Simulation summary

Calculations on interstitial carbon at an asymmetric 22° grain boundary in hexagonal close-packed ruthenium, boundary planes (10 9̄ 1̄ 7)/(5 1̄1 6 7) (MLIP stability rank 63/101 (rank 1 most stable), solute coverage 0.84 atoms/nm²) with LAK + Landauer transport (remark: the same calculation in r2SCAN missed its lab check on pure metals' clean boundaries) yield a change in specific resistance relative to the clean grain boundary of 0 fΩ m², a specific resistance of 0.664 fΩ m², an electron reflection coefficient R (mean), (10 9̄ 1̄ 7) side incidence of 50.8 %, an electron reflection coefficient R (mean), (5 1̄1 6 7) side incidence of 52.0 % and a conductance per area from the Landauer formula of 0.7738 ×10¹⁵ S/m².
Calculations on C interstitial at the asymmetric Σ33 (2̄ 1̄3 5)/(3̄ 3̄ 2) grain boundary in bcc Mo (misorientation angle 33.6°) (MLIP stability rank 3/76 (rank 1 most stable), solute coverage 0.72 atoms/nm²) with PBEsol + Landauer transport (remark: the same calculation in r2SCAN missed its lab check on pure metals' clean boundaries) yield a change in specific resistance relative to the clean grain boundary of 0.045 fΩ m², a specific resistance of 0.858 fΩ m², an electron reflection coefficient R (mean), (2̄ 1̄3 5) side incidence of 52.3 %, an electron reflection coefficient R (mean), (3̄ 3̄ 2) side incidence of 51.5 % and a conductance per area from the Landauer formula of 0.6041 ×10¹⁵ S/m².
Calculations on Ti segregated at the fcc Cu Σ5 (310)[001] symmetric tilt GB (on Cu sites, solute coverage 4.95 atoms/nm²) with PBEsol + Landauer transport (remark: the same calculation in r2SCAN missed its lab check on pure metals' clean boundaries; may not be converged) yield a change in specific resistance relative to the clean grain boundary of 0.421 fΩ m², a specific resistance of 0.573 fΩ m², a mean electron reflectivity of 39.7 % and a conductance per area from the Landauer formula of 0.6926 ×10¹⁵ S/m².